Simulation summary

Within BEEF-vdW, rock-salt CsH is found to have a length of lattice vector a of 6.523 Å. In experiments on it, a = 6.39 Å (rock salt). CsErZnSe<sub>3</sub> in Cmcm, orthorhombic was studied in PBEsol, where its formation energy equals -1.42 eV atom⁻¹. Within r2SCAN+D4, AgInTe2 in I-42d is found to have a calculated band gap of 0.58 eV. As measured, it has a band gap of 0.99 eV (300 K, indirect, absorption). Ca2MgSi2O7 in P-421m was studied in r2SCANh, where its calculated smallest direct band-gap energy E<sub>g</sub>,dir equals 6.60 eV.